Computed values

Compound, Space group, Case, Method, Remark, Result
amorphous Ga-Zn oxide (Ga:Zn = 1:5), -, "Ga atom (bonded to 4 O; 3.57 Å from the defect) at an O vacancy holding one H (charge +1; as H on metal; the missing O was bonded to 1 Ga and 3 Zn; nearest metals Ga at 1.8 Å, Zn at 2.1 Å, Zn at 2.6 Å, Zn at 2.8 Å and Ga at 3.2 Å)", r2SCAN meta-GGA, "such values missed their lab check; a learned potential made the glass; the sign means little, as η is near 1", quadrupole coupling C_Q of ⁷¹Ga 12.6 MHz; field-gradient asymmetry η 0.98
As_2O≡Ga• centre near the interface of Al2O3 on cation-terminated In0.5Ga0.5As(001), -, "0.5 Å into the In0.5Ga0.5As from interface 2, the lower cation-terminated (001) face of In0.5Ga0.5As against Al2O3, total charge 0, reaction: Ga-Cl + H2O → Ga-OH + HCl", RPBE + transition-state theory with a kT/h prefactor, one path at one site in one model; not checked against measurements, log10 of the zero-point-corrected forward rate per second (at 125 °C) -7.6; log10 of the zero-point-corrected forward rate per second (at 400 °C) 1.0
hydroxylated anatase TiO2(001) at a terminal OH coverage of 4.7 nm⁻², -, "intact adsorbed NH3, coverage 0.78 per nm²", r²SCAN on r²SCAN+rVV10 geometries, "the real surface's full reconstruction is left out; at best metastable, as a reacted form is lower", shift of the vacuum level by the adsorbate (relative to the adsorbate-free surface) -0.55 eV
"Ge(100)-(2×1) with coadsorbed SH and H (one pair per dimer, all SH along one edge of the dimer row)", -, "band of the Ge-S stretch of SH bonded to Ge (2 modes per cell) at the reacting site before the step S-H* + MoO2Cl2 → S-MoO2Cl* + HCl, 1.3 nm² cell", DFT (PBEsol), not checked against measurements, "infrared intensity (per cell, field normal to the surface) 10 km/mol"
cubic trimolybdenum silicide (Mo3Si), "Pm-3n, cubic", interstitial niobium atom (Nb_i), r2SCAN meta-GGA, not checked against measurements; it pushes an atom of Mo off its site, solution energy (against bulk Nb) 7.39 eV
amorphous Ga2O3, -, "Ga atom (bonded to 4 O; 3.06 Å from the defect) at interstitial H (charge +1; as a hydroxyl; nearest metals Ga at 2.4 Å, Ga at 2.5 Å, Ga at 2.8 Å, Ga at 3.0 Å and Ga at 3.1 Å)", r2SCAN meta-GGA, such values missed their lab check; a learned potential made the glass; includes a lasting rearrangement of the glass, quadrupole coupling C_Q of ⁷¹Ga -13.4 MHz; field-gradient asymmetry η 0.62
"NH2/NH-terminated a-Si3N4 (4.3 NH2 nm⁻², 4.3 NH nm⁻²)", -, "etch step (*N)SiF3 + HF(g) → *NH + SiF4(g) (HF breaking the last Si-N back bond, with a neighbouring group of the surface as the proton's relay; once the site has reacted with 2 HF; the site also has a dative bond to *NH2), at the Si that starts bonded to F at 1.61, F at 1.61, F at 1.63, N at 1.73 and N at 2.15 Å, whose 1.73 Å bond breaks, 1.16 nm² cell", r²SCAN+rVV10, "its edge-sharing tetrahedra may be unusually reactive; one patch of a glass that a learned potential made; one site of one small amorphous model; the surface is metastable, as it has a lower form", zero-point correction to the reaction energy (from the separated reactants to the separated products) 0.06 eV
hydroxylated alpha-Al2O3 (0001) carrying 15.3 × 10¹⁴ bridging OH/cm², -, "band of the symmetric Al-O stretch of OH bonded to two Al and Hf (mixed with the symmetric Hf-O stretch of OH bonded to Hf; one mode per cell) at the reacting site before the step O-H* + O-Hf(OH)3* → (O)2Hf(OH)2* + H2O (earlier: HfCl4 binds at O-H and loses Cl as HCl, then H2O replaces the grafted group's Cl with OH, releasing HCl (three times)), 1.4 nm² cell", r²SCAN+rVV10, "such values missed their lab check in r2SCAN+rVV10; less sure, as it couples to atoms that were held", harmonic wavenumber 618 cm-1; harmonic wavenumber with D in place of H 596 cm-1
cubic indium oxide, -, "gallium–magnesium defect pair (Ga_In–Mg_In), charge 0, spin 1/2, on the In site with 6 O at a mean 2.18 Å and the In site with 6 O at a mean 2.19 Å, about C1 symmetry, nucleus: In with 6 O at 2.18 to 2.20 Å, 3.78 Å from the atom with the most spin", DD-PBE0 on HSE06 geometries, "a lower, rearranged state exists; the isotropic part lacks core polarization", isotropic ¹¹⁵In hyperfine coupling a -26.7 MHz; axial ¹¹⁵In hyperfine coupling b (A∥ = a + 2b) -0.52 MHz
non-crystalline Ga-Zn oxide of metal composition Ga:Zn = 2:1, -, "O atom (bonded to 3 Ga; 3.81 Å from the defect) at an O vacancy (charge +2; the missing O was bonded to 2 Ga and 1 Zn; nearest metals Zn at 2.2 Å, Ga at 2.9 Å, Ga at 3.4 Å, Ga at 3.4 Å and Zn at 3.4 Å)", LAK on r²SCAN geometries, such values missed their lab check; a learned potential made the glass; includes a lasting rearrangement of the glass, quadrupole coupling C_Q of ¹⁷O 4.62 MHz
the gas-phase silylation Ru(C2H5)Cp(CO)2 + SiH2Cl2 → Ru(SiHCl2)Cp(CO)2 + C2H6, -, -, r²SCAN-D4//ωB97X-D3(BJ), "not checked against measurements; part of the path wasn't followed, so the barrier may be higher; a lower saddle may exist", "activation enthalpy at 298 K (from separated reactants, singlet path) 149.0 kJ/mol"
"Al(CH2CHCH2)* → Al* + CH2CHCH2* (Ni2Al3(10-11), Al-terminated)", -, -, rev-vdW-DF2, this method missed its lab check, activation barrier from the adsorbed reactant 0.61 eV
"hydroxylated α-cristobalite SiO2(101) (single silanols, 4.9 OH/nm²)", -, "O atom (in C3H9O4Si; bonded to O and Si) of the adsorbed product of the step O-SiHMe(OEt)* + O3 → O-SiH(OEt)(OOOMe)* (earlier: SiHMe(OEt)2 binds at O-H and loses OEt as EtOH), coverage 0.61 per nm²", PBEsol ΔSCF on r²SCAN+rVV10 geometries, "its lab check passed, but had no case like this; the product may have lower forms; less sure, as electrons probably drifted into a level that the hole pulls down", "core-level O 1s binding energy (from the vacuum level of the adsorbate-free surface, calibrated to one measured line) 538.29 eV; core-level O 1s binding-energy shift (relative to the substrate's own line) 0.35 eV"
organosilicate glass (SiCOH) with one methyl group to three Si (modelled as Si30C10O55H30), -, "reaction Si-O + HBr → Si-Br + H-O of one molecule with one Si-O bond, at one 1.65 Å bond picked for a low transition state, with the attacked Si bonded to 3 O and 1 C, and the leaving O to 2 Si at an angle of 122° to the bond", rev-vdW-DF2 on r²SCAN+rVV10 geometries, "barely checked against measurements; the glass is a bond-switching model; probably about 0.2 eV too low, to judge by coupled cluster on molecules", transition-state energy (relative to the free gas and the empty glass) 0.64 eV; activation barrier (from the molecule's lowest state beside the bond) 1.11 eV
Rh(100): Rh(CH3C(O)CHC(CH2)O)(CO)2* -> Rh(CO)2* + CH3C(O)CHC(CH2)O*, -, -, RPBE//rev-vdW-DF2, -, activation barrier from the adsorbed reactant 0.38 eV
rhombohedral indium gallium zinc oxide (ZnInGaO4), "R3m, rhombohedral", "boron incorporated on the indium sublattice (B_In), ordered model, neutral, B relaxed off the site, like an interstitial beside a vacancy, 1e20 defects/cm³", r²SCAN + T-matrix and Boltzmann transport, "this method missed its lab check; the real, disordered material conducts heat much less well", mean phonon-defect scattering rate (1.5 THz) 11 ns⁻¹
cubic gallium arsenide, -, "boron–tellurium defect pair (B_Ga–Te_As), charge +1, C3v symmetry, local vibrational mode: the highest of 2, 2-fold degenerate", PBEsol at r²SCAN's lattice, -, "harmonic wavenumber (64-site cell, one k-point) 530 cm-1"
In at the Σ5 (001) twist grain boundary in bcc Mo, -, one solute atom per 0.99 nm², r2SCAN meta-GGA, not checked against measurements, free-surface segregation energy from a substitutional site in bulk Mo (negative if bound) (solute at its most stable site on either fracture surface) -2.69 eV
excess oxygen atom in a-Cu50Zr50, -, mean over cells, r²SCAN on a learned potential's geometries, "a learned potential made the glass; too high, as those sites weren't relaxed in DFT", median energy of its other sites above the most stable 1.79 eV
transition state for the protolysis reaction RhCl3 + HN(CH3)2 → Rh(N(CH3)2)Cl2 + HCl in the gas phase, -, triplet path, ωB97X-D3(BJ), -, H-Cl distance (forming bond) 1.36 Å; H-Cl Mayer bond order (forming bond) 0.79
gaseous GaHI2, -, name: hydridodiiodogallium, G0W0@ωB97X-D3(BJ)//ωB97X-D3(BJ), not checked against measurements, "binding energy of occupied level 2 (counted from the highest, with levels of like energy grouped) 10.0 eV; binding energy of occupied level 3 (counted from the highest, with levels of like energy grouped) 10.1 eV; binding energy of occupied level 4 (counted from the highest, with levels of like energy grouped) 10.6 eV; binding energy of occupied level 5 (counted from the highest, with levels of like energy grouped) 11.4 eV; binding energy of occupied level 6 (counted from the highest, with levels of like energy grouped) 12.0 eV; binding energy of occupied level 7 (counted from the highest, with levels of like energy grouped) 15.3 eV"
amorphous In-Ga-Zn-O (In:Ga:Zn = 1:4:1), -, "O atom (of a hydroxyl; neighbours Ga at 1.97 Å (which has 5 O), Ga at 2.08 Å (5 O), Ga at 2.11 Å (5 O); H at 0.990 Å; 0.99 Å from the defect) at interstitial H (charge -1; as a hydroxyl; nearest metals Ga at 2.3 Å, Ga at 2.5 Å, Ga at 2.5 Å, Ga at 2.6 Å and Ga at 2.7 Å)", r2SCAN meta-GGA, "not checked against measurements; a learned potential made the glass; it may ionize in a larger cell; metals trap two of the electrons, and in HSE06 such forms are almost never as stable as charge +1; without the cell's charged background, about 0.2 eV higher per unit of positive charge; with the core hole its sign may differ", initial-state O 1s binding-energy shift (relative to its element's mean in the defect-free film) 0.73 eV; initial-state O 1s binding-energy shift (relative to the same atom without the defect) 1.12 eV
non-crystalline In-Zn oxide of metal composition In:Zn = 5:1, -, "In atom (neighbours O at 2.11, 2.14, 2.15, 2.23, 2.30 and 2.40 Å; nearest metal In at 3.21 Å), defect-free, quenched sample 5", r2SCAN meta-GGA, not checked against measurements; a learned potential made the glass, initial-state In 1s binding-energy shift (relative to its element's mean in the defect-free film) -0.01 eV
amorphous In-Ga-Zn-O (In:Ga:Zn = 1:1:2), -, "O atom (neighbours Zn at 1.91 Å (which has 4 O), Zn at 2.02 Å (4 O), Zn at 2.03 Å (4 O), In at 2.19 Å (5 O)), defect-free, quenched sample 8, 1 eV broadening, energy scale calibrated to ZnO's measured peak", r²SCAN with half a core hole, not checked against measurements; a learned potential made the glass, peak cross-section of the O K-edge absorption (1st of 4 peaks) 0.90 Mb; peak cross-section of the O K-edge absorption (2nd of 4 peaks) 1.19 Mb; peak cross-section of the O K-edge absorption (3rd of 4 peaks) 0.45 Mb; peak cross-section of the O K-edge absorption (4th of 4 peaks) 0.42 Mb
wurtzite gallium nitride, -, "fluorine–zinc defect pair (F_N–Zn_Ga), charge 0, spin 1/2, about C1 symmetry, nucleus: Ga with 4 N at 1.94 to 1.95 Å, 3.16 Å from the atom with the most spin", r²SCAN on HSE06 geometries, this charge is never the stable one, quadrupole coupling eQVzz/h of ⁶⁹Ga -3.01 MHz; net spin on the atom (in its Voronoi cell) 0.010 electrons
non-crystalline Ga-Zn oxide of metal composition Ga:Zn = 1:2, -, "H atom (neighbours Zn at 1.68 Å (which has 3 O), Zn at 1.69 Å (3 O); nearest O at 2.70 and 2.91 Å) at an O vacancy holding two H (charge +2; as one H on metal and a hydroxyl; the missing O was bonded to 4 Zn; nearest metals Zn at 1.8 Å, Zn at 1.9 Å, Zn at 2.1 Å, Zn at 2.4 Å and Zn at 3.4 Å)", LAK on r²SCAN geometries, "such values missed their lab check, which had only other elements; a learned potential made the glass", quadrupole coupling C_Q of ²H 0.052 MHz; field-gradient asymmetry η 0.70
monoclinic hafnium oxide, "P21/c, monoclinic", "calcium–copper defect pair (Ca_Hf–Cu_i), charge +2, spin 1/2, about C1 symmetry, nucleus: Hf with 7 O at 2.04 to 2.23 Å, 2.1 Å from the atom with the most spin", HSE06 hybrid DFT, the isotropic part lacks core polarization, isotropic ¹⁷⁷Hf hyperfine coupling a -14.4 MHz; axial ¹⁷⁷Hf hyperfine coupling b (A∥ = a + 2b) -0.60 MHz
zinc-blende SiGe, F-43m, "interstitial F next to interstitial O, an ordered alloy, charge 0, spin 1/2, about Cs symmetry, nucleus: Si with 1 O at 1.62 Å, 1 F at 1.69 Å and 2 Ge at 2.37 Å, 2.85 Å from the atom with the most spin", r²SCAN on HSE06 geometries, this charge is never the stable one; sensitive to the k-mesh; the isotropic part lacks core polarization, isotropic ²⁹Si hyperfine coupling a 7.79 MHz; axial ²⁹Si hyperfine coupling b (A∥ = a + 2b) -4.73 MHz
gaseous F2, -, name: fluorine, G0W0@ωB97X-D3(BJ)//ωB97X-D3(BJ), -, "binding energy of occupied level 1 (counted from the highest, with levels of like energy grouped) 15.8 eV; binding energy of occupied level 2 (counted from the highest, with levels of like energy grouped) 19.6 eV"
gas-phase electron-impact dissociative ionization e + YCl2(NiPr2) → YCl2⁺ + NiPr2 + 2e, -, -, ωB97M-V//ωB97X-D3(BJ), not checked against measurements, thermochemical threshold energy at 0 K 10.53 eV
amorphous In-Ga-Zn-O (In:Ga:Zn = 2:3:1), -, "In atom (bonded to 5 O and 1 H; to 7 O without the defect; 1.92 Å from the defect) at an O vacancy holding one H (charge +1; as H on metal; the missing O was bonded to 2 In and 2 Ga; nearest metals In at 2.1 Å, Ga at 2.2 Å, Ga at 2.4 Å, In at 2.5 Å and Zn at 2.9 Å)", r2SCAN meta-GGA, "such values missed their lab check, which had only other elements; a learned potential made the glass", quadrupole coupling C_Q of ¹¹⁵In -148 MHz; field-gradient asymmetry η 0.54
one Pb atom on suspended monolayer 1H-MoS2 where the two S atoms of one column are both exchanged for O, -, -, rev-vdW-DF2 on r²SCAN+rVV10 geometries, not checked against measurements; assumes that the spin changes freely, barrier to pass through the sheet from where it lands 6.89 eV